Computed values

* BaZrO3 in the perovskite structure with 1 H_i and 1 Zr-site Sc per 8 f.u., lowest arrangement found, stress-free, space group Pm: HSE06 on r²SCAN+rVV10 geometries (remark: not checked against measurements) calculated Eg 4.68 eV